cubic Y$_3$AlN$_4$ [P$\bar{4}$3m] by GGA-PBEsol -> formation energy -1.4 eV per atom
orthorhombic Pb$_2$SSe [Pmmn] by GGA-PBE -> lattice constant a 4.321 Å, lattice constant b 6.125 Å, lattice constant c 8.652 Å
MnAsS$_3$, freestanding sheet by r²SCAN (remark: not the ground state; doubtful: the result may owe much to the strain of another method's geometry) -> magnetic moment 0.5 μB per atom
Ga2SeS [P63mc] by GLLB-SC -> theoretical smallest direct gap 2.329 eV
tetragonal W$_4$Ag [I4/mmm], Au-for-Ag substitution, substituted fraction x = 1/5 by PET-OMAD-S (machine-learned potential) -> substitution energy -0.9 eV
TaPbS2 [P63/mmc] by GGA-PBEsol -> lattice constant a 3.326 Å, lattice constant c 17.78 Å; vs experiment: a = 3.3 Å (hexagonal)
ε-indium monoselenide, freestanding sheet, 3 monolayers by PBE+D3(BJ) -> cleavage energy 0.3 J/m²
(001) monoclinic TiGeSi surface [C2/c], 6.5 Å thick film by GGA-PBE -> mean distance to the nearest neighbour 2.567 Å, distance between the film's outermost nuclei 4.767 Å, shortest distance between two atoms 2.459 Å
(111) fluorite-type PtSn$_2$ surface [Fm$\bar{3}$m], 3.7 Å thick film by GGA-PBE -> density of states within about 0.2 eV of the Fermi level 0.717 states/eV per atom
(010) monoclinic Sb$_4$S$_3$Te$_3$ surface [C2/m], 4.1 Å thick film by r²SCAN (remark: doubtful: it includes the strain energy of another functional's geometry) -> surface energy 0.1 J/m²
orthorhombic Cd$_2$SeS [Pmn2$_1$] by PET-MAD-S 1.6+D3(BJ) (machine-learned potential) -> volume 27 Å³ per atom
LaGaAl, (100) film, about 13 Å thick (on the ordered crystal's own axes), with Sn for the outermost Al by GGA-PBE -> work function 3.2 eV
(001) FeB-type titanium monosilicide surface [Pnma], 7.5 Å thick film by PBE+D2 -> work function 4.1 eV
(11$\bar{2}$0) hexagonal AgCu$_2$Sn surface [P$\bar{6}$m2], 8.1 Å thick film by GGA-PBEsol (remark: doubtful: the cells may differ in a second way, such as a distortion that only some of them made, so their differences needn't come from the stated change) -> work function 3.9 eV
(0001) α-quartz silicon dioxide surface, 16.3 Å thick film by LDA -> electron affinity 4.9 eV; vs experiment: SiO2 (phase not stated): electron affinity = 0.9 eV
Ta3As2P [Imm2] by MACE-MPA-0 (machine-learned potential) -> lowest optical phonon at the zone centre (negative if imaginary) 92.69 cm⁻¹
monoclinic In$_2$Ag$_5$AuO$_4$ [Pm] by GGA-PBE -> mean distance from Au to its 2 nearest neighbours 2.028 Å, mean distance from Ag to its 2 nearest neighbours 2.105 Å
trigonal TiO$_2$ (titania) [P3$_1$21], (10$\bar{1}$1) face, 3.9 Å thick film by r²SCAN+rVV10 -> surface energy 0.7 J/m²; vs experiment: TiO2 (rutile, P42/mnm): mean surface energy = 2.2 J/m² (anhydrous surface)
(100) tetragonal B$_2$AlN$_3$ surface [I$\bar{4}$m2], 4.1 Å thick film by GGA-PBE -> surface energy 2.3 J/m²
(0001) hexagonal Ru$_3$Ga surface [P6$_3$/mmc], 4.3 Å thick film by LDA (VWN) -> density of states within about 0.2 eV of the Fermi level 1.162 states/eV per atom
HfMoN2 [P-6m2] by PET-OMat-S (machine-learned potential) -> lowest optical phonon at the zone centre (negative if imaginary) 125.6 cm⁻¹
(110) orthorhombic MnCo$_3$ surface [Pmmm], 8.1 Å thick film by GGA-PBE -> work function 4.7 eV
rhombohedral BiInO$_3$ (bismuth indate) [R32], neutral H at an interstitial site, pure-element reservoirs, 30-atom supercell by GGA-PBEsol -> formation energy 1.1 eV
monoclinic Rb$_4$Pd$_3$Ni$_3$S$_8$ [C2], neutral antisite Ni on the Pd sublattice (site 3 of 3), pure-element reservoirs, 36-atom supercell by r²SCAN+rVV10 -> formation energy -0.1 eV